Calculated properties

Within DFT-HSE06, a defect pair of a substitutional fluorine impurity at the nitrogen site and a substitutional boron impurity at the gallium site in GaN (gallium(III) nitride) (charge +1, spin 1/2, about C1 symmetry, nucleus: Ga with 3 N at 1.91 to 1.92 Å and 1 F at 1.97 Å, 3.33 Å from the atom with the most spin) (remark: this charge is never the stable one; the isotropic part lacks core polarization) is found to have a gallium-69 contact hyperfine constant of 90.5 MHz and an anisotropic part (A∥ − a<sub>iso</sub>)/2 of the ⁶⁹Ga hyperfine interaction of 9.64 MHz.